Formula & Space group & Case & Theory & Remark & Result \\
\hline
alpha-Ti & P63/mmc & - & PET-OMat-S (machine-learned potential) & without LO-TO splitting & maximum zone-center phonon frequency (no LO-TO splitting) 241 cm-1 \\
Pt1 Se2 & - & isolated sheet, on the lattice of PtS2 & PBEsol & - & calculated direct gap E_g,dir 1.309 eV \\
rhombohedral Al1 Ga1 N2 & #166 & at 12 GPa & GW (G0W0 from PBE) & - & calculated E_gap 4.11 eV \\
tetragonal O6 Pb1 Sr2 Ti1 & #123 & at 3 GPa & PBE & - & volumetric change -2.115 % \\
monoclinic Mg1 O4 Sn3 & #6 & - & revTPSS & - & electron band mass 0.94 m₀ \\
tetragonal K2 O6 Sb1 Ta1 & #123 & - & PBEsol & - & calculated E_gap 0.62 eV \\
orthorhombic perovskite BaPbO₃ & - & +1.6% biaxial strain in the (001) plane & PBE & doubtful & strain energy per atom 4.050 meV per atom \\
SrMn2BiO6 & I4mm & spins alternating (101) planes & LDA & - & net magnetic moment μ 0.09 μB per atom \\
tetragonal Fe1 Ni1 O2 & #123 & -0.75% biaxial strain in the (001) plane & PBEsol & - & volume 9.2 Å³ per atom \\
trigonal Mo1 N2 Zr1 & #156 & - & AM05 & - & volume 10.9 Å³ per atom \\
tetragonal B1 Co2 & #140 & +3% biaxial strain in the (001) plane, other dimensions held & SevenNet-0 (machine-learned potential) & - & strain energy per atom 26.18 meV per atom; mean biaxial stress (tension positive) 15.18 GPa \\
monoclinic Pd3 Pt1 Si4 & #6 & +3.6% biaxial strain in the (010) plane, other dimensions held & r2SCAN & - & nearest-neighbor distance averaged over all atoms 2.469 Å; shortest bond length from Si to its first coordination sphere 2.452 Å; longest Si bond length in the first coordination shell 2.906 Å \\